Computed values

compound; system; method; remark; harmonic wavenumber [cm-1]
Q³ α-cristobalite SiO₂(101) surface (4.9 SiOH nm⁻²); band of the bend of OH bonded to Si and Sn (one mode per cell) at the reacting site after the step Sn-O-H* + HfCl4 → Sn-O-HfCl3* + HCl (earlier: SnCl4 binds at O-H and loses Cl as HCl, then H2O replaces the grafted group's Cl with OH, releasing HCl (three times)), lateral cell size 1.6 nm²; PBEsol; "such values missed their lab check in r2SCAN+rVV10; the product may have lower forms"; 1098